At the DD-PBE0 level, oxygen interstitial (O_i) in a-InGaZnO$_4$ quenched at a rate of 270 K/ps (average over sites) (remark: a learned potential made the glass; not checked against measurements, and a related check on crystals missed) shows an E$_{CBM}$ - E(0/-2) of 1.46 eV and an E(0/-2) - E$_{VBM}$ of 1.99 eV.
According to hybrid DFT (HSE06), N on O's site in amorphous Ga2O3 (at an O site originally bonded to Ga at 1.79 Å, Ga at 1.86 Å, Ga at 1.98 Å) (remark: a learned potential made the glass; not checked against measurements, and a related check on crystals missed; a single hole may be bound too weakly; one site in one model) has an E$_{CBM}$ - E(+1/0) of 2.25 eV, an E$_{CBM}$ - E(0/-1) of 1.33 eV, an E(+1/0) - E$_{VBM}$ of 1.18 eV and an E(0/-1) - E$_{VBM}$ of 2.11 eV.
At the HISS level, one N atom replacing one O atom in amorphous In-Ga-Zn oxide (In:Ga:Zn atomic ratio 1:1:2) (O site originally coordinated by two Ga at 1.86 and 1.88 Å and one Zn at 1.99 Å) (remark: a learned potential made the glass; not checked against measurements, and a related check on crystals missed; one site in one model; includes a lasting rearrangement of the glass) shows an E$_{CBM}$ - E(+1/-1) of 1.56 eV and an E(+1/-1) - E$_{VBM}$ of 1.78 eV.